When Lu2MgPd2 in P4/mbm is calculated with r2SCAN meta-GGA, the volume is 21.0 Å^3/atom.

When YNiH3 in Cmcm is calculated with r2SCAN meta-GGA, the volume is 9.3 Å^3/atom.